Simulation summary

| formula | system | functional | remark | core-level Ga 2p3/2 binding energy (from the vacuum level of the adsorbate-free surface, calibrated to one measured line) [eV] |
|---|---|---|---|---|
| hydroxylated β-Ga2O3(010), with 5.8 terminal OH and 5.8 bridging OH per nm² | surface Ga atom (bonded to 5 O, and to Br of the adsorbate; 1.7 Å below the adsorbate-free surface's top heavy atom) beside reacted HBr (split into Br (on Ga) and H (on O)), coverage 0.73 per nm² | r2SCAN ΔSCF on r2SCAN+rVV10 geometries | its lab check passed, but had no case like this; its calibration, in a metal, may not carry over; other products may be lower | 1122.50 |